Simulation summary

crystal & method & remark & thermodynamic energy threshold E$_{thr}$ at 0 K [eV] \\
\hline
gas-phase dissociative electron attachment e⁻ + Mo(NtBu)(OH) → Mo(OH) + NtBu⁻ & ωB97M-V//ωB97X-D3(BJ) & not checked against measurements & 4.46 \\